[HSE06 on r²SCAN geometries] a-InGaZnO4 (cooling rate 270 K/ps), O atom (neighbours Zn at 1.93 Å (which has 4 O), Zn at 1.97 Å (3 O), In at 2.01 Å (4 O); 2.52 Å from the defect) at an O vacancy holding one H (charge -1; as H on metal; the missing O was bonded to 2 In, 1 Ga and 1 Zn; nearest metals Zn at 1.8 Å, In at 1.8 Å, Ga at 1.9 Å, In at 2.7 Å and Ga at 3.3 Å) (remark: such values missed their lab check; a learned potential made the glass; it may ionize in a larger cell; metals trap two of the electrons, and in HSE06 such forms are almost never as stable as charge +1; includes a lasting rearrangement of the glass; the sign means little, as η is near 1): C_Q(¹⁷O) = 4.86 MHz, quadrupolar asymmetry parameter η_Q = 0.94